Task: estimate the r²SCAN result for H interstitial near the amorphous Al₂O₃/amorphous InGa₃Zn₂O₈ interface (5.7 Å into the amorphous Al2O3 from interface 2, bonded to 1 O at charge +1, bonded to 2 Al at charge -1) (remark: one site in one model; one charge is only metastable; the same calculation in HSE06 missed its lab check).
Answer: transition level above valence band of amorphous InGa3Zn2O8 (+1/0) 4.54 eV

Q: What does r2SCAN with semicore states give for an O atom (bonded to 4 In at 2.14 to 2.28 Å) in amorphous In-Ga oxide (In:Ga = 3:1) (defect-free, quenched sample 3) (remark: such values missed their lab check; a learned potential made the glass; the sign means little, as η is near 1)?
A: The quadrupole coupling C_Q of ¹⁷O is 1.50 MHz.

Q: What does rev-vdW-DF2//r2SCAN+rVV10 give for the reaction Hf(NMe2)4 → C8H23HfN4* + H* (by C-H scission; Hf(NMe2)4 = tetrakis(dimethylamido)hafnium) at a full inhibitor layer of butanal (bound by butanal → C4H7O* + H*; 3.8 per nm²), less one molecule per cell, on bare (001) face of TiSi₂ in the C54 structure (Strukturbericht notation) (1.57 nm² cell) (remark: not checked against measurements; a product has no bond to the surface, and might desorb; the inhibitors move aside, over an unknown barrier; the slab has a lower form)?
A: The reaction energy (from the separated reactants to the adsorbed products) is 0.19 eV.

Q: What does r²SCAN give for a Ga atom (bonded to 4 O; 3.91 Å from the defect) at interstitial H (charge -1; as H on metal; nearest metals Zn at 1.7 Å, Zn at 1.7 Å, Zn at 2.4 Å, Zn at 3.1 Å and In at 3.1 Å) in amorphous In-Ga-Zn oxide (In:Ga:Zn = 1:3:2) (remark: such values missed their lab check; a learned potential made the glass; usually not the lowest form at this charge)?
A: The quadrupole coupling C_Q of ⁷¹Ga is 15.9 MHz and the field-gradient asymmetry η is 0.53.

Task: estimate the LAK + Boltzmann transport with a constant mean free path result for Ca₂Pd₃Sb₄ (I4/mmm) (r2SCAN structure) (remark: not checked against measurements).
Answer: transverse orbital magnetoresistance Δρ/ρ (averaged over three axes, with field times mean free path at 100 T nm) 4.7 %, transverse orbital magnetoresistance Δρ/ρ (averaged over three axes, with field times mean free path at 1000 T nm) 100 %, longitudinal orbital magnetoresistance Δρ/ρ (averaged over three axes, with field times mean free path at 100 T nm) 1.6 % and longitudinal orbital magnetoresistance Δρ/ρ (averaged over three axes, with field times mean free path at 1000 T nm) 17 %

Task: estimate the RPBE//rev-vdW-DF2 result for the reaction RuO₃(OH)* + H* → RuO₃* + H₂O* on the Ru(10-15) surface (remark: this method puts whole depositions too far uphill).
Answer: reaction energy (each species adsorbed separately) -0.08 eV

Task: estimate the B2GP-PLYP-D3(BJ)//ωB97X-D3(BJ) result for the gas-phase dissociation pyrrolidine → NC4H8 + H (remark: not checked against measurements).
Answer: bond dissociation energy at 0 K 3.76 eV

Q: What does r2SCAN + Boltzmann transport with a constant relaxation time give for B20 CoSi (r2SCAN structure) (remark: this method missed its lab check on Hall coefficients for a constant mean free path; may not be converged)?
A: The ordinary weak-field Hall coefficient at 295 K (negative if electron-like) is -93.2 ×10⁻¹⁰ m³/C.

Q: What does PBE0-D3(BJ) on r2SCAN+rVV10 geometries give for one N2 molecule in H-free amorphous silicon oxycarbide with 9 at.% C (Si₄₂C₁₀O₆₄ model) (at one cell's lowest site, centred 3.26 Å from the nearest atom of the undisturbed glass, closest contact N to O 3.16 Å) (remark: not checked against measurements; the glass is a bond-switching model; for the intact gas, which may also react with the glass)?
A: The solution energy (from the free gas, negative if bound) is -0.32 eV.

Task: estimate the PBEsol result for LiNbO3 (R3c) (LiNbO3-type structure, in tension along [10-1-1], other stresses relaxed) (remark: not checked against measurements).
Answer: engineering tensile strain at the peak stress 8.8 %

Task: estimate the rev-vdW-DF2//r2SCAN+rVV10 result for Si(100)-(2×1) with one NH₂ and one H on each dimer (NH₂ all on the same side of the row) and adsorbed N₂O (coverage 0.85 per nm², intact) (remark: not checked against measurements; at best metastable, as a reacted form is lower in r2SCAN+rVV10).
Answer: adsorption energy (negative if bound) -0.19 eV

Q: What does transition-state theory on optB88-vdW//r2SCAN+rVV10 give for the reaction N-H* + Ru(tmm)(CO)3 → N-Ru(CO)3(tmm·H)* (Ru(tmm)(CO)3 = tricarbonyl(trimethylenemethane)ruthenium) on amorphous Si3N4 with 4.3 NH2 and 4.3 NH per nm² (1.16 nm² cell, gas at 10 Pa) (remark: r2SCAN+rVV10 missed its lab check on sticking probabilities; its edge-sharing tetrahedra may be unusually reactive; one patch of a glass that a learned potential made; the adsorbed and transition states count from slightly different forms of the surface; the reference surface relaxed to a lower form; the saddle may be that of another motion; the slab has a lower form; with estimated vibrations)?
A: The Arrhenius activation energy of the reaction from the adsorbed state (250 °C) is 0.88 eV, the log10 of the rate constant of the reaction from the adsorbed state in s⁻¹ (250 °C) is 4.2 and the log10 of the forward rate per site in s⁻¹, ignoring the reverse reaction (250 °C) is -2.3.

Q: What does PBEsol give for rock salt Al0.75Sc0.25N with Ca on 2.08% of the cation sites and Zr on 2.08% of the cation sites (stress-free, one quasi-random Al34Sc12ZrCaN48 cell) (remark: the same calculation in r2SCAN+rVV10 missed its lab check)?
A: The energy relative to the wurtzite phase is 83.2 meV per formula unit.

Task: estimate the scalar-relativistic r2SCAN result for an isolated pair of neutral I and Ba atoms (lowest electronic state found).
Answer: energy of the next electron configuration found above the lowest (1.3 Å apart) 0.05 eV, energy of the next electron configuration found above the lowest (1.4 Å apart) 0.59 eV, energy of the next electron configuration found above the lowest (1.6 Å apart) 0.02 eV and energy of the next electron configuration found above the lowest (1.8 Å apart) 0.55 eV

Task: estimate the DD-RSH-CAM result for the point defect Asᵢ in ordered Sc₀.₁₂₅Al₀.₈₇₅N (Cm) (an ordered alloy) (remark: a lower state may be missing; the guest may have taken a host atom's site; this method missed its lab check).
Answer: lowest stable charge -3 e

Task: estimate the PBEsol result for ruthenium cluster (n = 3) on a monolayer WS₂ support (lowest form found, unreacted with the surface) (remark: the same calculation in r2SCAN+rVV10 missed its lab check).
Answer: binding energy per atom against isolated adatoms (positive if bound) 1.12 eV, energy per atom relative to the bulk metal 3.19 eV and binding energy per atom against free atoms (positive if bound) 4.58 eV

Task: estimate the r²SCAN result for an unsupported (110) film with a thickness of 0.61 nm, made of NiAl (Pm-3m) (3 atomic layers, with 8.6 F atoms/nm² adsorbed in an ordered layer on the top face, 300 K, current along [001], by projection on atomic spheres).
Answer: share of the ballistic conductance (on the adsorbed F) 3.5 %, share of the ballistic conductance (layer 1 from the top, Al/Ni) 38.6 %, share of the ballistic conductance (layer 2 from the top, Al/Ni) 30.3 % and share of the ballistic conductance (layer 3 from the top, Al/Ni) 27.6 %

Q: What does HSE06 on r2SCAN+rVV10 geometries give for La in place of Zr at the 180° domain wall on (010) in polar orthorhombic (Pca21) ZrO2 (with the tetragonal pattern reversed and the polar layers in register, which is locally Pbca, charge -1, defect at (0, 0, 0) of the non-polar parent's cell, one defect per 54 Å² of wall, wall moving with oxygen crossing the cation plane) (remark: not checked against measurements)?
A: The barrier for the same area of wall without the defect is 0.768 eV.

Task: estimate the r2SCAN + Boltzmann transport with a constant mean free path result for MgRh₆P₄ (P-6m2) (r2SCAN structure) (remark: this method missed its lab check; the mean Hall coefficient's sign depends on the scattering that is assumed; the bands' parts of the mean Hall coefficient nearly cancel, so unequal scattering could change even its sign).
Answer: ordinary weak-field Hall coefficient at 295 K (negative if electron-like) (field along a) -3.40 ×10⁻¹⁰ m³/C, ordinary weak-field Hall coefficient at 295 K (negative if electron-like) (field along c) 7.70 ×10⁻¹⁰ m³/C and ordinary weak-field Hall coefficient at 295 K (negative if electron-like) (averaged over directions) 0.300 ×10⁻¹⁰ m³/C

Task: estimate the r2SCAN+rVV10 result for the reaction GeH4 → GeH3* + H* (dissociative adsorption) on clean (111) surface of Rh (0.99 nm² cell) (remark: not checked against measurements; other bonds change too; r2SCAN+rVV10's magnetism here may be an artefact).
Answer: reaction energy (from the separated reactants to the product) -3.99 eV

Task: estimate the PBE0-D3(BJ)//ωB97X-D3(BJ) result for the vapor-phase elimination of atomic Br from TiCl₃Br to give TiCl₃ (remark: not checked against measurements).
Answer: bond dissociation energy at 0 K 3.14 eV

Task: estimate the transition-state theory on ωB97M-V//r2SCAN+rVV10 result for the reaction Ru(tmm)(CO)3 → Ru(tmm)(CO)2* + CO (Ru(tmm)(CO)3 = tricarbonyl(trimethylenemethane)ruthenium) at a full inhibitor layer of butanethiol (bound by BuSH + OH* → C4H9S* + H2O; 3.1 per nm²), less one molecule per cell, on amorphous Ta₂O₅ with 4.7 OH per 100 Å² of surface (1.27 nm² cell, gas at 10 Pa) (remark: not checked against measurements; an unconfirmed saddle; one patch of a glass that a learned potential made; the slab has a lower form; with estimated vibrations).
Answer: log10 of the rate constant of the reaction from the adsorbed state in s⁻¹ (250 °C) -8.6

Q: What does LAK on r2SCAN geometries give for Zn-substituted GaN (P63mc, Ga-site dopant fraction 6.25%, dopant concentration 2.7×10²¹ cm⁻³) (periodic array of neutral dopants, at the undoped r2SCAN lattice, no spin-orbit coupling) (remark: not checked against measurements; one dopant per cell can't show mixed charge states)?
A: The number of free holes per dopant is 1.

Task: estimate the ωB97X-D3(BJ) result for gaseous n-C5H12⁺ (doublet, cation of: pentane).
Answer: lowest Hirshfeld spin population on one CH2 group 0.18 and highest Hirshfeld spin population on one CH2 group 0.34

Task: estimate the transition-state theory with Eckart tunneling on r2SCAN-D4//ωB97X-D3(BJ) result for the oxidative addition reaction Pt(CH₃)₂(CO)₂ + HCl → PtH(CH₃)₂Cl(CO)₂ in the gas phase (remark: the same calculation in ωB97M-V missed its lab check on rates; may be far slower at low pressure).
Answer: log10 of the rate constant in cm³ molecule⁻¹ s⁻¹ (100 °C, high-pressure limit) -33.3, log10 of the rate constant in cm³ molecule⁻¹ s⁻¹ (200 °C, high-pressure limit) -29.1, log10 of the rate constant in cm³ molecule⁻¹ s⁻¹ (300 °C, high-pressure limit) -26.3 and log10 of the rate constant in cm³ molecule⁻¹ s⁻¹ (400 °C, high-pressure limit) -24.3

Task: estimate the r²SCAN result for an In atom (bonded to 6 O; to 5 O without the defect; 3.40 Å from the defect) at interstitial H (charge -1; as H on metal; nearest metals In at 1.8 Å, Ga at 2.0 Å, Ga at 2.6 Å, Zn at 2.8 Å and In at 3.4 Å) in a-InGaZnO (In:Ga:Zn = 5:1:3) (remark: such values missed their lab check, which had only other elements; a learned potential made the glass; usually not the lowest form at this charge).
Answer: quadrupole coupling C_Q of ¹¹⁵In 250 MHz and field-gradient asymmetry η 0.88

Q: What does HSE06 on r2SCAN+rVV10 geometries give for a free-standing (100) film of 8 cation layers cut from tetragonal (P42/nmc) Hf0.5Zr0.5O2 (indexed on a 3.6 × 3.6 × 5.2 Å cell, Hf and Zr in alternate planes, at +1.5% biaxial strain, bare) (remark: not checked against measurements; the film left that phase as it relaxed, and what it became depends on the search)?
A: The excess energy per surface area (mean of both faces, relative to the equally strained crystal) is 1.164 J/m², the energy relative to the bulk monoclinic (P21/c) phase without strain is 483.5 meV per cation and the magnitude of the difference between its faces' vacuum levels is 0.00 eV.

Task: estimate the ωB97M-V//ωB97X-D3(BJ) result for the gas-phase dissociative ionization e⁻ + In(allyl)3 → In(allyl)2⁺ + allyl + 2 e⁻ (remark: not checked against measurements).
Answer: thermochemical threshold energy at 0 K 7.89 eV

Q: What does PBEsol give for an SnS-type monolayer of SnS (at +1% biaxial strain, relaxed from a polar start) (remark: not checked against measurements)?
A: The lattice constant along the armchair axis is 4.129 Å, the lattice constant along the zigzag axis is 4.085 Å, the thickness between its outer atomic planes is 2.80 Å, the polar displacement of the metals along the armchair axis is 0.200 Å, the in-plane 2D polarization is 179 pC/m and the effective charge of a metal atom over its polar displacement is 4.7 e.

Task: estimate the r2SCAN ΔSCF on r2SCAN+rVV10 geometries result for an N atom (bonded to 2 C and Si, and to Hf of the surface; one of 2 alike) of intact adsorbed SiMe2(NMe2)2 on clean (-111) face of HfO₂ in the monoclinic phase (coverage 0.76 per nm²) (remark: not checked against measurements; at best metastable, as a reacted form is lower).
Answer: core-level N 1s binding-energy shift (relative to N bonded to 2 C and Si in gaseous SiMe2(NMe2)2) 0.88 eV, initial-state part of the N 1s shift (relative to N bonded to 2 C and Si in gaseous SiMe2(NMe2)2) 2.23 eV and final-state (screening) part of the N 1s shift (relative to N bonded to 2 C and Si in gaseous SiMe2(NMe2)2) -1.35 eV

Task: estimate the ωB97M-V/C-PCM//B3LYP-D4 result for Si–O bond cleavage in SiH₂(OH)–OSiH₃ (HSQ cluster model) by H2O in aqueous solution (3 further explicit waters, in pure water, associative path) (remark: this method missed its lab check; the change with temperature is unreliable).
Answer: log10 of the Eyring rate per bond in s⁻¹ (80 °C, in pure water) -2.1 and log10 of the Eyring rate per bond in s⁻¹ (160 °C, in pure water) -1.1

Q: What does TASK on r2SCAN geometries give for SiGe (F-43m) with 6.25% of the Si atoms replaced by Sb (1.5×10²¹ cm⁻³) (ordered alloy, periodic array of neutral dopants, at the undoped r2SCAN lattice, no spin-orbit coupling) (remark: the same calculation in HSE06 missed its lab check)?
A: The optical effective mass (undoped host with as many electrons in rigid bands) is 0.383 m_e and the unscreened plasma energy (undoped host with as many electrons in rigid bands) is 2.30 eV.